Computed values

With DFT (r2SCAN), we obtain for BaLuHO₂ in P2₁2₁2₁ a shear modulus μ of 49 GPa and a Young's modulus of 123 GPa.

Calculations on Ta₂BN in Cmcm with DFT (r2SCAN) yield a shear modulus μ of 197 GPa and a Young's modulus of 492 GPa.

With DFT (r2SCAN), we obtain for AlNb₂N₃ in P6₃/mmc a shear modulus μ of 235 GPa and a Young's modulus of 564 GPa.

Calculations on LaTeI in Pnma with r2SCAN+rVV10 yield a shear modulus μ of 16 GPa and a Young's modulus of 42 GPa.

With DFT (LDA), we obtain for BaGeC in Cmcm a shear modulus μ of 34 GPa and a Young's modulus of 86 GPa.

With r2SCAN+rVV10, we obtain for In4Sb2Te3 in Imm2 a shear modulus μ of 15 GPa and a Young's modulus of 38 GPa.

Calculations on GaAl₄P₅ in P2₁ with DFT (r2SCAN) yield a shear modulus μ of 51 GPa and a Young's modulus of 129 GPa.

With DFT (r2SCAN), we obtain for SrCa₄O₅ in C2/m a shear modulus μ of 75 GPa and a Young's modulus of 184 GPa.

With DFT (r2SCAN), we obtain for Sr₁₁EuBi₁₂Cu₁₂S₃₆ in Pm a shear modulus μ of 27 GPa and a Young's modulus of 68 GPa.

Calculations on Sr₅Ge₃ in P4/ncc with DFT (r2SCAN) yield a shear modulus μ of 23 GPa and a Young's modulus of 55 GPa.

With DFT (r2SCAN), we obtain for Cr23C6-type Fe23B6 in Fm-3m a shear modulus μ of 91 GPa and a Young's modulus of 235 GPa.

Calculations on CuHf₂BTe₂ in P3m1 with DFT (r2SCAN) yield a shear modulus μ of 46 GPa and a Young's modulus of 120 GPa.